K3NaSe4 [Immm] by r2SCAN+rVV10 => energy separation ΔE to the next valence band 0.06 eV
PaBa2Cs3S6 [C2/m] by r2SCAN+rVV10 => E_form -2.00 eV per atom
Cu3KSe2 [C2/m] by r2SCAN shifted to the HSE06 gap => calculated offset of the absorption onset above the band gap 0.10 eV, absorption threshold for vertical transitions at α = 10 μm⁻¹ 2.05 eV, α_dir(589 nm) 11 per μm, maximum theoretical PV efficiency for a 0.5-micrometer-thick absorber (direct absorption only) 27.5 %
Co2ScYGe2 [P-3m1] by r2SCAN => Y-4d N(E_F) per eV per Y atom 0.40, Sc-3d N(E_F) per eV per Sc atom 0.20, Co-3d N(E_F) per eV per Co atom 0.52, Ge-4s N(E_F) per eV per Ge atom 0.007, Ge-4p N(E_F) per eV per Ge atom 0.20
TiAlMgS4 [Imma] by r2SCAN => energy above hull (E_hull) 63 meV atom⁻¹, atomisation energy per atom 4.58 eV per atom, crystallographic density D_x 2.77 g cm⁻³
NiAg4F6 [P4/mnc] by r2SCAN+U shifted to the HSE06 gap => real part of the refractive index at 589 nm with the electric field perpendicular to c 1.82, refractive index at 589 nm for light polarized along c 1.79
CrLi5Br2Cl6 [Cmmm] by r2SCAN+U => effective electron mass in the c direction 8.8 m_0, electron effective mass along a 9.0 m_0, b-axis electron effective mass 12 m_0
Sr4ScIn5 [P4/mmm] by r2SCAN => shear modulus G 20.7 GPa, elastic modulus (E) 52.1 GPa, Poisson's ratio (μ) 0.26, crystallographic density D_x 5.23 g cm⁻³, incompressibility K 36.4 GPa, universal anisotropy index A^U 2.3
TlCr2V3S8 [Cm] by HSE06 => calculated E_g 1.60 eV
AlRhZr [Pnma] by r2SCAN => nearest-neighbour Rh–Al distance 2.54 Å, nearest-neighbour Zr–Rh distance 2.59 Å
PaCr2Se6 [C2/m] by r2SCAN+rVV10 => mean energy of the filled selenium 4p states measured from the Fermi level -2.30 eV
NiHf8Te6 [Pmmn] by r2SCAN => nearest-neighbour Ni–Hf distance 2.62 Å, nearest-neighbour Hf–Te distance 2.85 Å